[PBEsol] GaLiAg2F6 (space group Fm-3m, No. 225): electron effective mass = 0.44 m_e
[TM] TlTaF6 (space group R-3) (remark: doubtful): electron effective mass = 3.16 m_e
[r2SCAN] Sn2K2Se5S (space group P1, No. 1): electron effective mass = 0.57 m_e
[r2SCAN+D3(BJ)] Ga3AlSe2S2 (space group Pm, No. 6): electron effective mass = 0.33 m_e
[PBEsol] Ba2PbGeO6 (space group P21): electron effective mass = 0.52 m_e
[rVV10] Pb2Sn3HgSe6 (space group Cm) (remark: doubtful): electron effective mass = 0.18 m_e
[optB88-vdW] Ba2GeI6 (space group R-3m, No. 166): electron effective mass = 0.45 m_e
[LDA] In5GaP6 (space group C222): electron effective mass = 0.04 m_e
[r2SCAN] InAl4Sb5 (space group Cm) (remark: doubtful): electron effective mass = 0.24 m_e
[HISS] Cs2MoCl5 (space group P4/mmm) (remark: not the ground state; doubtful): electron effective mass = 0.48 m_e
[r2SCAN] Cu2Ga2S3Se (space group Cm): electron effective mass = 0.10 m_e
[PBEsol] PbGa2MgN4 (space group I-42m, No. 121): electron effective mass = 0.09 m_e